We ran transition-state theory on rev-vdW-DF2//r2SCAN+rVV10 on the reaction C4H9S* → C4H8 + SH* at a full inhibitor layer of butanethiol (bound by BuSH + NH2* → C4H9S* + NH3; 3.4 per nm²) on Si(100)-(2×1):NH2,H (one pair per dimer, NH2 confined to one side of the dimer row) (1.18 nm² cell) (remark: r2SCAN+rVV10 missed its lab check on layers' densities and losses) and found that its base-10 logarithm of the per-site net rate in s⁻¹ at 150 °C, assuming no competing reactions is -11.8, its base-10 logarithm of the per-site net rate in s⁻¹ at 250 °C, assuming no competing reactions is -6.7, its base-10 logarithm of the per-site net rate in s⁻¹ at 350 °C, assuming no competing reactions is -3.3 and its base-10 logarithm of the per-site net rate in s⁻¹ at 450 °C, assuming no competing reactions is -0.8.

When the decomposition of chemisorbed or physisorbed TiBr3 to surface-bound TiBr2 and Br on N/Ti-terminated TiN(100) is calculated with RPBE//rev-vdW-DF2 (remark: this method puts whole depositions too far uphill), the reaction energy for separately adsorbed reactants and products is 0.34 eV.

We ran HSE06 on r2SCAN geometries on the metal atom (of those within 4 Å) whose 1s level changes most at an O vacancy (charge +2) in amorphous multicomponent oxide with In, Ga and Zn cations in a mole ratio of 1:1:2 (remark: such values missed their lab check, which had only other elements; a learned potential made the glass; most sites include a lasting rearrangement of the glass) and found that its mean magnitude of the ¹¹⁵In quadrupolar coupling constant C_Q over 6 sites where that atom is In is 307 MHz, its smallest absolute ¹¹⁵In quadrupole coupling constant C_Q among 6 sites where the atom is In is 191 MHz, its maximum magnitude of the ¹¹⁵In quadrupolar coupling constant C_Q over 6 In sites is 403 MHz and its site-to-site variation in the absolute ¹¹⁵In quadrupole coupling constant C_Q (1σ, 6 indium sites) is 79 MHz.

When Ga single atom + 2 V_Se2 (adjacent columns) in free-standing 1H-MoSe2 monolayer is calculated with rev-vdW-DF2 on r2SCAN+rVV10 geometries (remark: the same calculation in r2SCAN+rVV10 missed its lab check), the binding energy at the most stable site, relative to the free atom (positive = bound) is 2.97 eV, the saddle-point energy for permeation relative to the free atom is -2.82 eV, the energy relative to an adatom on the pristine sheet at its deepest site is -1.85 eV and the energy difference between the penetration transition state and an adatom on the pristine sheet, positive if the transition state is higher is -1.70 eV.

When gaseous ClO2F (name: fluorodioxochlorine) is calculated with ωB97M-V without VV10//ωB97X-D3(BJ), the permanent dipole moment (PDM) is 1.79 D.

We ran r2SCAN + spin-orbit coupling + Boltzmann transport with a constant relaxation time on Sr2Pt2In (C2/c) (r2SCAN structure, axes b < c < a) (remark: the same calculation in r2SCAN missed its lab check on Hall coefficients for a constant mean free path; a component's sign depends on the scattering that is assumed) and found that its direction-averaged ordinary low-field Hall coefficient R_H at 295 K (negative for electrons) is -19.0 ×10⁻¹⁰ m³/C.

We ran PBEsol ΔSCF on r2SCAN+rVV10 geometries on an O atom (bonded to C, and to Al of the surface) of intact adsorbed CF3COOH on bare, unpassivated (0001) surface of the α polymorph of Al2O3 (coverage 0.73 per nm²) (remark: not checked against measurements; at best metastable, as a reacted form is lower; a bond of the surface opens) and found that its O 1s core-electron binding energy shift (ΔCEBE) relative to O bound to C in an isolated CF3COOH molecule is -2.86 eV.

When the gas-phase reaction PtI4 → PtI3 + I is calculated with PBE0-D3(BJ) (remark: a species has a lower, rearranged form), the initial-state Pt-I bond length for the ligand that is lost is 2.591 Å, the summed Wiberg-Mayer bond order to the departing ligand is 0.49, the relaxed bond force constant k_relaxed for the bond that dissociates is 96 N/m, the total Bader charge of the departing ligand in the reactant complex is -0.09 e and the vertical electronic dissociation energy (unrelaxed fragments) is 170 kJ mol⁻¹.